Calculated properties

V2ZnN (vanadium zinc nitride) (space group P6_3/mmc), (10-10) face, 12.4 Å thick film
functional: r²SCAN
electron work function: 4.11 eV

Ta-Ir compound Ta4Ir (space group I4/m), (100) face, 10.7 Å thick film
functional: PBEsol
electron work function: 3.92 eV